First-principles data

We ran r²SCAN on the (10-10) surface of MgAu4Zn2Al [R-3m] (3.9 Å film) and found that its density of electronic states g(E) within roughly 0.2 eV on either side of the Fermi level is 0.305 states/eV per atom.
When the (100) facet of YRuSi [P4/nmm] (film 10.4 angstroms in thickness) is calculated with HISS, the density of electronic states g(E) within roughly 0.2 eV on either side of the Fermi level is 0.647 states/eV per atom.
We ran r²SCAN on the (11-20) facet of La₂Y₃ [R-3m] (film 5.4 angstroms in thickness) and found that its density of electronic states g(E) within roughly 0.2 eV on either side of the Fermi level is 1.665 states/eV per atom.
We ran GGA-PBEsol on the (110) facet of HfZrMoIr [F-43m] (film 6.9 angstroms in thickness) and found that its density of electronic states g(E) within roughly 0.2 eV on either side of the Fermi level is 1.167 states/eV per atom.
We ran HSE on the (100) facet of WCo₂Ni [I4/mmm] (film 5.4 angstroms in thickness) and found that its density of electronic states g(E) within roughly 0.2 eV on either side of the Fermi level is 0.841 states/eV per atom.
We ran EV93 on the (001) facet of ordered Zr₀.₈Ti₀.₂C [I4/mmm] (film 11.5 angstroms in thickness) and found that its density of electronic states g(E) within roughly 0.2 eV on either side of the Fermi level is 0.155 states/eV per atom.
When the (100) facet of Ta₂NbMo₈ [C2/m] (film 7.8 angstroms in thickness) is calculated with HSE, the density of electronic states g(E) within roughly 0.2 eV on either side of the Fermi level is 0.850 states/eV per atom.
We ran HSE on the (100) facet of CaZrIr₂Al [I-4m2] (film 4.2 angstroms in thickness) (remark: doubtful) and found that its density of electronic states g(E) within roughly 0.2 eV on either side of the Fermi level is 0.536 states/eV per atom.